A Mo atom (bonded to 5 S at 2.36 to 2.38 Å; 2.3 Å from the defect's centre; 3.0 Å into the monolayer MoS2 from the other interface) at an S vacancy (charge -1; spin moment 1 μB; 1.6 Å into the monolayer MoS2 from the interface) in a stack of a-Al2O3-coated MoS2 monolayer was studied in PBEsol ΔSCF on HSE06+D3(BJ) geometries (remark: atoms' shifts narrowly missed their lab check; one small model of the interface), where its initial-state part of the defect-induced Mo 3d BE shift (same atom, with vs. without the defect) equals -0.56 eV.